Computed values

Crystal	Space group	Case	experimental value	Theory	Result
Bi2O2Se	I4/mmm, #139	(101)-oriented surface, 3.7-Å-thick slab	Bi2O2Se (I4/mmm): ionisation energy = 5.1 eV (n-type, valence band level)	PBE	ionization potential (IP) 5.15 eV
InGaAlAs3	P3m1, #156	(11-20)-oriented surface, 4.1-Å-thick slab	-	HSE06@PBE	EA 3.38 eV
SnSiO4	P21/c	(010) surface, 6.8 Å film	-	PBEsol	ionization potential (IP) 7.89 eV
KFeSe2	C2/c	Mg substituting for Fe, 1 in 8	-	PBEsol	a 7.190 angstrom; b-axis lattice constant 11.39 angstrom; length of lattice vector c 5.560 angstrom; doped-site bond distance d_avg, averaged over the 4 nearest neighbours 2.528 angstrom; change in cell volume per atom 2.322 %
Fe5Ni	Cmmm	(010) surface, 3.9 Å film	-	PBEsol	total magnetic moment per atom 2.34 μ_B/atom
ZnSiPAs	R3m, #160	(11-20)-oriented surface, 7.8-Å-thick slab	-	PBE	EA 4.81 eV
WSiO4	I4_1md, #109	(110)-oriented surface, 8.7-Å-thick slab	-	RPBE	computed electronic band gap 0.40 eV
Ta2Mo2AsP3	Cm, #8	-	-	PBEsol	computed electronic band gap 0.00 eV